First-principles data

Compound  Space group  Theory  Result
ordered Ga0.25Al0.75As(110)  P-43m, no. 215  r²SCAN  surface energy 0.82 J/m²
LaPtBr  P-3m1  r²SCAN  density 7.50 g/cm³; energy above competing phases 0 meV/atom; cohesive energy 5.34 eV/atom
Ca4SbBr5  C2/m, no. 12  HSE06, with r2SCAN's spin-orbit correction  calculated band gap in the photodiode 1.97 eV
NaGaSi2O6  C2/c, no. 15  r²SCAN  formation energy -2.69 eV per atom